Computed values

Task: estimate the RPBE//rev-vdW-DF2 result for the reaction Rh(acac)(cod)* → Rh(acac)* + cod* on Rh(211) precovered with 11.2 B per nm² (1.78 nm² cell, acac: acetylacetonate, cod: 1,5-cyclooctadiene) (remark: the barrier may be far too high, as the path may not begin at the reactant's lowest pose; DFT didn't follow the whole path).
Answer: TS energy vs. gas-phase reactant 1.22 eV

Q: What does optB88-vdW//rev-vdW-DF2 give for CH₃CH(CH₃)OH* dissociation to CH₃CH(CH₃)O* and H* on the Ir(111) surface with 1.9 preadsorbed EtCp ligands per nm² (cell cross-section 1.61 nm^2) (remark: the same calculation in rev-vdW-DF2 missed its lab check on clean surfaces' barriers; any barrier to entering the layer is left out)?
A: The TS energy vs. gas-phase reactant is -0.27 eV.

Task: estimate the RPBE//rev-vdW-DF2 result for (CH₃)₂NNH₂* → N(CH₃)₂* + NH₂* on CH₃/Ru(0001) (CH₃ precoverage = 5.9 nm⁻²) (cell cross-section 1.02 nm^2) (remark: any barrier to entering the layer is left out).
Answer: TS energy vs. gas-phase reactant 1.08 eV

Q: What does r²SCAN+rVV10//rev-vdW-DF2 give for the reaction HI* → H* + I* on Mo(110) precovered with 1.7 PhEt per nm² (1.75 nm² cell, PhEt: ethylbenzene) (remark: the same calculation in rev-vdW-DF2 missed its lab check on clean surfaces' barriers; the search may have missed a lower arrangement of the layer; any barrier to entering the layer is left out; the saddle is mainly another motion than the bond's breaking)?
A: The TS energy vs. gas-phase reactant is -0.90 eV.